Simulation summary

1. fluorinated (-111) face of monoclinic-phase HfO2 carrying 18.3 fluorine atoms per square nanometer, Mo atom (bonded to 6 F) of intact adsorbed MoF6, coverage 0.76 per nm²: r2SCAN ΔSCF on r2SCAN+rVV10 geometries (remark: its lab check passed, but had no case like this; the surface is metastable, as it has a lower form; its calibration, in a metal, may not carry over; a bond of the surface opens; less sure, as electrons probably drifted into a level that the hole pulls down; functionals disagree widely; less sure for a transition metal in a compound) EB(Mo 3d5/2) (adsorbate-free surface E_vac = 0, calibrated to one experimental line) 242.51 eV
2. adsorbate-free Ni(111), C atom (in C2H5S; bonded to 2 H, C and S) of reacted EtSH (split into C2H5S (on Ni) and H (on Ni)), coverage 1.20 per nm²: PBEsol ΔSCF on r2SCAN+rVV10 geometries (remark: its lab check passed, but had no case like this; other products may be lower) EB(C 1s) (EF = 0, calibrated to one experimental line) 284.88 eV
3. SiCl4 at the Si-terminated (111) surface of CoSi2 precovered by 0.7 iPr-dad per nm², 1.49 nm² cell, iPr-dad: 1,4-diisopropyl-1,4-diazabutadiene: rev-vdW-DF2 (remark: this method missed its lab check on clean surfaces; the clean surface's cell may differ in width) shift in adsorption energy vs. the clean surface (positive if weaker) -0.12 eV
4. InGaZnO4 in the amorphous state, reaction Zn-O + H2 → Zn-H + H-O of one molecule with one Zn-O bond, at one 1.97 Å bond picked for a low transition state, with the attacked Zn bonded to 4 O, and the leaving O to 2 Zn and 2 In at angles of 84°, 113° and 166° to the bond: r2SCAN on r2SCAN+rVV10 geometries (remark: barely checked against measurements; a learned potential made the glass; probably about 0.2 eV too low, to judge by coupled cluster on molecules; the search is unsure in glasses with a metal; reducing the cations instead may be far more favourable) saddle-point energy (isolated molecule + pristine glass taken as zero) 0.96 eV, energy barrier relative to the most stable pre-reaction complex at the bond 0.68 eV
5. initial complex of WH2(O)Cl2 with BH3 on the gas-phase ligand-exchange pathway to WH3(O)Cl + BH2Cl, singlet: PBE0-D3(BJ)//ωB97X-D3(BJ) (remark: not checked against measurements) H(298 K) − ΣH(free reactants, 298 K) -104.1 kJ mol⁻¹
6. a-Ga-Zn-O (cation ratio Ga:Zn = 1:5), Zn atom (bonded to 4 O at 1.92 to 2.12 Å), defect-free, quenched sample 6: HSE06 on r2SCAN geometries (remark: such values missed their lab check; a learned potential made the glass) zinc-67 quadrupolar coupling C_Q 26.9 MHz
7. a-Ga-Zn-O (cation ratio Ga:Zn = 1:2), O atom (bonded to 2 Ga and 1 Zn; 2.78 Å from the defect) at an O vacancy (charge 0; the missing O was bonded to 1 Ga and 3 Zn; nearest metals Zn at 1.7 Å, Zn at 1.8 Å, Zn at 1.9 Å, Ga at 3.0 Å and Zn at 3.2 Å): LAK on r2SCAN geometries (remark: such values missed their lab check; a learned potential made the glass; includes a lasting rearrangement of the glass; the sign means little, as η is near 1) nuclear quadrupole coupling constant C_Q of ¹⁷O 4.78 MHz
8. CaMgSi2O6 in the amorphous state, one H2 molecule, at one cell's lowest site, centred 2.62 Å from the nearest atom of the undisturbed glass, closest contact H to O 2.38 Å: rev-vdW-DF2 on r2SCAN+rVV10 geometries (remark: not checked against measurements; a learned potential made the glass) binding energy of the dissolved species in the host (free gas as zero, negative if bound) -0.03 eV